First-principles data

Q: What does r2SCANh give for Hg₃Zn₃Se₂S₂Te₂ (Cm)?
A: The computed band gap Eg is 0.91 eV.